| Formula | Space group | System | Functional | Remark | Result |
|---|---|---|---|---|---|
| 4H-SiC | - | complex formed by vanadium incorporated on the Si sublattice and a H interstitial defect, 4H polytype, charge -1, spin 1/2, on the hexagonal site of Si, about Cs symmetry, nucleus: C with 3 Si at 1.85 to 1.88 Å and 1 V at 1.97 Å, 1.97 Å from the atom with the most spin | r2SCAN on HSE06 geometries | - | Voronoi spin population of the atom -0.026 electrons |
| alpha-Al2O3 | - | Co incorporated on the Al sublattice (Co_{Al}), charge -1, spin 3/2, about C3 symmetry, nucleus: Al with 6 O at 1.86 to 1.98 Å, 3.44 Å from the atom with the most spin, mean of 3 alike | PBEsol on HSE06 geometries | the isotropic part lacks core polarization | ²⁷Al isotropic hyperfine coupling constant 1.10 MHz; b(²⁷Al) = (A∥ − A_iso)/2 0.55 MHz |
| O at an interstitial site in low-density amorphous InGaZnO4, ρ = 5.24 g cm⁻³ | - | mean over sites | HISS + transition-state theory with r2SCAN prefactors | a learned potential made the glass; not checked against measurements; it may sooner change its charge at most sites; a lower hop is often missed | log10 of the per-second rate at which the O–O bond moves to another pair of O by its lowest-barrier path, charge state 0, at 100 °C -10.8; log10 of the per-second rate at which the O–O bond moves to another pair of O by its lowest-barrier path, charge state 0, at 250 °C -4.0; log10 of the per-second rate at which the O–O bond moves to another pair of O by its lowest-barrier path, charge state 0, at 400 °C -0.1 |
| Ge4Se3S | P-1 | interstitial H, an ordered alloy | DD-RSH-CAM | a lower state may be missing; this method missed its lab check | maximum stable charge state, q_max 1 e; minimum stable charge q_min -1 e |
| Rh | Fm-3m, cubic | freestanding 1.14 nm (100) film, 6 atomic layers, with 6.9 Cl atoms/nm² adsorbed in an ordered layer on the top face, 300 K, current along [011], by projection on atomic spheres | r2SCAN meta-GGA | magnetic here, unlike the bulk, perhaps spuriously; functionals differ widely on its moments | fraction of the ballistic conductance carried by the adsorbed Cl atoms 1.3 %; fraction of the ballistic conductance carried by layer 1 from the top 17.1 %; fraction of the ballistic conductance carried by layer 2 from the top 16.7 %; fraction of the ballistic conductance carried by layer 3 from the top 14.8 %; fraction of the ballistic conductance carried by layer 4 from the top 15.2 %; fraction of the ballistic conductance carried by layer 5 from the top 17.3 % |
| thermal ALD of NiAl on Al-terminated NiAl(100) from Ni(iPr-dad)2, then Al(CH3)2Cl, then H2 | - | doses: 10 Pa for 2 s then 100 Pa for 10 s then 100 Pa for 10 s, with 5 s purges, iPr-dad: 1,4-diisopropyl-1,4-diazabutadiene | a mean-field microkinetic model on r2SCAN+rVV10//rev-vdW-DF2 (worse than guessing on published processes) | this model missed its lab check; the model has no sink for the precursor's carbon, so any that stays limits growth; some by-products' volatility is assumed; saturation is unsure, as dense layers rebuild the surface; the cycles deposit an excess of the co-reactant's metal, with solid AlN favoured; the co-reactant alone keeps depositing its own metal | net Al loading per cycle at T = 300 °C 1.8 atoms/nm²; net Ni loading per cycle at T = 300 °C 0.00 atoms/nm²; net Al loading per cycle at T = 400 °C 360 atoms/nm²; net Ni loading per cycle at T = 400 °C 0.00 atoms/nm² |
| zinc blende GaN with Mg on 16.7% of the cation sites and Ge on 16.7% of the cation sites | - | stress-free, one quasi-random Ga32Mg8Ge8N48 cell | HSE06 on r2SCAN+rVV10 geometries | not checked against measurements | relative energy (wurtzite phase = 0) 5.7 meV per formula unit |
| Pca2_1 Hf0.5Zr0.5O2(111) ferroelectric capacitor with Pt(111) electrodes under short-circuit boundary conditions | - | 6 cation planes thick, ordered alloy, fcc Pt strained to fit the film, abrupt single-domain model, polarization counted from cubic fluorite, with Ta in place of all the outermost cations and 1/2 O added for each outermost cation at its top interface | PBEsol on r2SCAN+rVV10 geometries | not checked against measurements; an electrode reconstructed | up-minus-down polarization difference in n-type SBH, averaged over both electrodes 0.06 eV; energy difference between the two polarisation directions (upward minus downward) 0.00 J m-2 |
| bare alpha-quartz SiO2 (0001) with bridging-oxygen (siloxane) termination | - | reaction MeOH → OMe* + H* (dissociative adsorption), 1.44 nm² cell | rev-vdW-DF2//r2SCAN+rVV10 | not checked against measurements | energy of reaction from the separated reactants to the product, minimized over the sites tried -0.77 eV |
| GaAs (110) surface, bare before adsorption, with 4.4 × 10¹⁴ H atoms/cm² adsorbed | - | reaction H(g) → H(surface), 1.35 nm² cell | HSE06//r2SCAN+rVV10 | r2SCAN+rVV10 missed its lab check on metals | average reaction energy from zero to this coverage -2.40 eV |
| monoclinic HfO2 | - | La-Cu pair (La_{Hf}–Cu_{i}), charge +1, spin 1/2, about C1 symmetry, nucleus: La with 7 O at 2.23 to 2.46 Å, part of the defect, 3.07 Å from the atom with the most spin | PBEsol on HSE06 geometries | - | Voronoi spin population of the atom -0.001 electrons |
| amorphous In-Zn mixed oxide with a molar In-to-Zn ratio of 1:5 | - | O atom (neighbours Zn at 1.89 Å (which has 4 O), Zn at 1.95 Å (4 O), Zn at 1.98 Å (4 O), Zn at 2.05 Å (4 O); 3.9 Å from the defect) at an O vacancy (charge +2; the missing O was bonded to 2 In and 2 Zn; nearest metals In at 2.2 Å, Zn at 2.2 Å, In at 2.4 Å, Zn at 2.5 Å and Zn at 3.2 Å) | LAK on r2SCAN geometries | such values missed their lab check; a learned potential made the glass; the structure isn't a minimum in HSE06 | C_Q (e²qQ/h) of ¹⁷O -1.60 MHz; asymmetry parameter of the nuclear quadrupole interaction 0.80 |
| interstitial H in the near-interface region of the Al2O3/In0.5Ga0.5As(110) system | - | 8.0 Å into the In0.5Ga0.5As from interface 2, the lower (110) face of In0.5Ga0.5As against Al2O3, bonded to 1 As at charge +1, bonded to 1 Ga at charge -1 | TASK | one site in one model; its depth differs with its charge; the same calculation in HSE06 missed its lab check | effective correlation energy U for defect charge q = 0 -1.19 eV |
| amorphous In-Ga-Zn oxide (In:Ga:Zn = 2:1:2) | - | O atom (bonded to 2 In and 2 Zn; 3.07 Å from the defect) at an O vacancy holding one H (charge -1; as H on metal; the missing O was bonded to 1 Ga and 3 Zn; nearest metals Zn at 1.7 Å, Ga at 2.1 Å, Zn at 2.5 Å, Zn at 2.8 Å and In at 2.8 Å) | r2SCAN meta-GGA | such values missed their lab check; a learned potential made the glass; it may ionize in a larger cell; metals trap two of the electrons, and in HSE06 such forms are almost never as stable as charge +1 | C_Q (e²qQ/h) of ¹⁷O 3.69 MHz; asymmetry parameter of the nuclear quadrupole interaction 0.57 |
| WCl6 adsorbed on Si-terminated tetragonal WSi2(112) precovered with 3.2 N(CH3)2 per nm² | - | 1.24 nm² cell | r2SCAN+rVV10//rev-vdW-DF2 | the same calculation in rev-vdW-DF2 missed its lab check on clean surfaces; it may split as it lands; an adsorbed state may be short-lived | coverage-induced change in adsorption energy from the clean surface (positive if weaker) 0.18 eV |
| rhodium silicide RhSi | Pnma, orthorhombic | migration of the Ar interstitial, at rest Ar takes a site of Si and pushes that atom out, in the fastest direction, along [010] | PBEsol + harmonic transition-state theory on rescaled r2SCAN geometries and vibrations | not checked against measurements; the small cell strains the interstitial, raising its energy; the small cell strains the saddle, raising its energy; one saddle of the network is mostly a move of host atoms, with an assumed prefactor; a lower path may have been missed; most of the impurity would be trapped at vacancies, so a measured diffusivity would be lower | log₁₀ D (D in m²/s) at 100 °C -28.0; log₁₀ D (D in m²/s) at 400 °C -18.5; log₁₀ D (D in m²/s) at 800 °C -14.1; apparent activation energy of the diffusion coefficient at 400 °C 1.57 eV; log10 of the diffusion pre-exponential factor D0 (m²/s) at 400 °C -6.8 |